Compound, Space group, Case, Theory, Remark, Result
MoO₂Br₂* + BH₂* → MoO₂Br* + BH₂Br* on Mo(110), -, -, optB88-vdW//rev-vdW-DF2, this method puts whole depositions too far uphill, "surface reaction energy ΔE, each adsorbate in its own cell 0.79 eV"
diamond cubic Si, Fd-3m, "Bi on Si's site next to a vacancy of Si, net spin 2 μB at charge +1 and 1 μB at charge 0", HISS, "the spin is unsure; may be a broken-symmetry spin state; from an extrapolated curve; such barriers missed their lab check, and real ones can be far lower", "hole capture barrier Eb (classical, CCD, initial charge state q = 0) 0.08 eV"
gas-phase dissociative electron attachment e⁻ + SnH(vinyl) → Sn(vinyl) + H⁻, -, -, ωB97M-V//ωB97X-D3(BJ), not checked against measurements, thermodynamic threshold energy at 0 K 1.86 eV
"amorphous WO₃ surface bearing 4.1 OH groups per square nanometer, a model of the native oxide on W metal", -, "reaction BuSH → SBu* + H* (by S-H scission; BuSH = butanethiol), 1.46 nm² of surface per supercell", HSE06-D3(BJ)//r2SCAN+rVV10, not checked against measurements; one patch of a glass that a learned potential made, "reaction energy with the products still adsorbed, referenced to the separated reactants -0.40 eV"
gas-phase reaction Sc(tBu)Cl2 → ScCl2 + tBu, -, -, a collision-limit estimate on CCSD(T)//PBE0-D3(BJ), not checked against measurements, upper-limit estimate of log10(k∞ / s⁻¹) at T = 200 °C -10.3; upper-limit estimate of log10(k∞ / s⁻¹) at T = 300 °C -5.2; upper-limit estimate of log10(k∞ / s⁻¹) at T = 400 °C -1.5
InGaZnO₄ quenched into the amorphous state at 270 K ps⁻¹, -, "O atom (bonded to 1 In, 1 Ga and 2 Zn; 3.36 Å from the defect) at an O vacancy (charge +2; the missing O was bonded to 2 In and 1 Zn; nearest metals Zn at 2.0 Å, In at 2.5 Å, In at 2.6 Å, Zn at 2.8 Å and Zn at 3.0 Å)", r2SCAN meta-GGA, "not checked against measurements; a learned potential made the glass; includes a lasting rearrangement of the glass; without the cell's charged background, about 0.2 eV higher per unit of positive charge; with the core hole its sign may differ", "O 1s binding energy shift without final-state effects, relative to the O average in the defect-free film 0.05 eV; initial-state O 1s core-level binding energy shift relative to the same atom in the defect-free structure 0.12 eV"
EtNH2 adsorbed on bare NiAl(110), -, "adsorbed as the whole molecule, 1.08 per square nanometre", r2SCAN+rVV10, this method missed its lab check, adsorption energy E_ads (negative = exothermic) -1.22 eV
"on Ir(211), the step BHOC(CH₃)(CHC(CH₃)(O))(a) → acac(a) + BH(a)", -, acac: acetylacetonate, RPBE//rev-vdW-DF2, -, activation energy (Ea) relative to the adsorbed reactant state 0.86 eV
SiMe3(OEt) adsorbed on amorphous HfO2 with 6.7 OH per nm², -, "adsorbed as the whole molecule, 0.84 per square nanometre", r2SCAN+rVV10, "one small patch, and a learned potential made the glass", closest bonding distance of adsorbate O to surface Hf 2.42 Å; largest change in Si–O bond distance upon adsorption 0.049 Å; largest change in C–O bond distance upon adsorption 0.033 Å; largest change in C–H bond distance upon adsorption -0.011 Å
amorphous In-Ga-Zn-O (In:Ga:Zn = 2:1:1), -, "O atom (bonded to 2 In and 2 Zn at 2.02 to 2.15 Å), no defects, quench #5", HSE06 on r2SCAN geometries, such values missed their lab check; a learned potential made the glass, ¹⁷O quadrupole coupling C_Q (eQV_zz/h) 1.79 MHz
bare TiN(100) surface, -, "reaction [C5H9O2]* + MoCl5 → Cl* + [C5H9O2]MoCl4* at a full inhibitor layer of pivalic acid (bound by tBuCOOH → C5H9O2* + ½ H2; 3.9 per nm²), 1.78 nm² of surface per supercell", optB88-vdW//r2SCAN+rVV10, "not checked against measurements; from a constrained structure, not a true saddle; the adsorbed precursor is ionized, so this holds only at about one per cell; the reference layer relaxed to a lower form", activation barrier from the adsorbed state 3.89 eV
wurtzite Al₀.₆₇Sc₀.₃₃N doped with 8.33% Ga on the cation sites, -, "(0001) growth plane, -2% biaxial strain, one quasi-random Al₂₈Sc₁₆Ga₄N₄₈ simulation cell, free of domain walls", r2SCAN+rVV10, not checked against measurements, "piezoelectric coefficient e33 1.74 C/m²; piezoelectric coefficient e31 -0.76 C/m²; piezoelectric coefficient e15 -0.40 C/m²; clamped-film piezoelectric coefficient e31,f -1.66 C/m²"
Ni + Sn system (two neutral atoms in free space), -, "CM-frame energies, classical scattering off the repulsive wall of the lowest electronic state found", scalar-relativistic MP2, "not checked against measurements; far from CCSD(T), as second order isn't enough", momentum-transport cross section for collisions at 100 eV 4.32 Å²; momentum-transport cross section for collisions at 300 eV 2.78 Å²
Pd₂Si, "P6̄2m, #189", "off-stoichiometric, +0.2 at.% Pd", RPBE + transition-state theory with r2SCAN vibrations, "the same calculation in r2SCAN missed its lab check on diffusion in compounds; the crystal distorts easily, so it may depend on the cell; a lower path may exist", "Ea of Pd net-transport diffusivity (not tracer) at 300 °C, ⊥ c 0.38 eV"
CO₂ on amorphous SiO₂ with 4.1 Si-CH₃ groups/nm², -, "adsorbed as the whole molecule, 0.69 per square nanometre", r2SCAN+rVV10, "one small patch, and a learned potential made the glass; at best metastable, as a reacted form is lower in r2SCAN+rVV10", shortest nonbonded C···O distance between adsorbate C and surface O 2.98 Å; largest change in C–O bond distance upon adsorption 0.002 Å
"wurtzite AlN with In on 8.33% of the cation sites, with the dopants filling adjacent basal planes in turn", -, "stress-free, Al44In4N48 cell", HSE06 on r2SCAN+rVV10 geometries, this method missed its lab check, calculated VBM–CBM gap (counting any defect levels) 4.52 eV
wurtzite ZnO doped with 66.7% Mg on the cation sites, -, "(0001) film, in-plane biaxial strain -2%, a single quasi-random Mg₃₂Zn₁₆O₄₈ configuration, best (lowest) unconstrained path found for reversing P in 48 f.u.", r2SCAN meta-GGA, not checked against measurements, polarization reversal barrier 64.5 meV per formula unit
fcc Rh Σ7(321)[1̄11] symmetric tilt GB with Co solute, -, solute coverage of 1.23 nm⁻², RPBE, the same calculation in r2SCAN missed its lab check, "segregation energy at the most stable site, relative to the most stable site in bulk Rh (negative = bound) -0.23 eV"
rutile TiO₂, -, Ag_Ti, r2SCAN with HSE06 band edges, -, zero-phonon line for hole capture in charge state -3 1.86 eV; structural relaxation energy after a defect of charge -3 captures a hole 0.63 eV; average phonon energy for hole capture in charge state -3 75 meV; lower bound on the HR factor for hole capture at charge -3 8.4; classical barrier ΔEb for non-radiative hole capture in the -3 charge state 0.60 eV; photoluminescence linewidth at room temperature for recombination of a valence-band hole with the defect in charge state -3 0.54 eV
gaseous TaF5(NCMe), -, name: (acetonitrile)pentafluorotantalum, ωB97M-V//ωB97X-D3(BJ), not checked against measurements, first adiabatic ionization energy (cation relaxes to a rearranged structure) 11.86 eV; adiabatic electron affinity EA_ad 1.08 eV; vertical electron detachment energy of the anion 2.92 eV
Ni₂Al₃, "P3̄m1, #164", Va_Ni, r2SCAN + transition-state theory with r2SCAN vibrations, this method missed its lab check on diffusion in compounds, "log10 Dd ∥ c (defect diffusivity in cm²/s, T = 300 °C) -24.5"
"reactant-side complex (gas-phase oxidative addition, IrCl₃ + HCl → IrHCl₄)", -, on the triplet surface, PW6B95-D3(BJ)//ωB97X-D3(BJ), not checked against measurements; strong spin-orbit coupling is left out, enthalpy at 298 K with respect to the infinitely separated reactants -54.6 kJ/mol
reaction MoCl₄(g) + Si₂H₆(g) → Mo(SiH₃)Cl₃(g) + SiH₃Cl(g), -, -, ωB97X-D3(BJ), -, "reaction entropy ΔSr (298 K, 1 bar) 10.7 J/(mol K); ΔZPVE from reactants to products 2.6 kJ/mol"
zinc-blende GaAs, F-43m, "O on As's site next to a vacancy of Ga, charge 0, spin 1, about Cs symmetry, nucleus: As with 4 Ga at 2.45 to 2.48 Å, 4.11 Å from the atom with the most spin, mean of 2 alike", HSE06 hybrid DFT, the isotropic part lacks core polarization; in a test radical the isotropic part was over 25% off the all-electron value, isotropic hyperfine coupling to arsenic-75 8.18 MHz; ⁷⁵As anisotropic hyperfine constant b (A∥ = a + 2b) 8.50 MHz